| Compound | Symmetry | Method | B_0 [GPa] |
|---|---|---|---|
| Mg₅BeNiSe₈ | Immm, #71 | PET-MAD-S 1.6 (machine-learned potential) | 57 |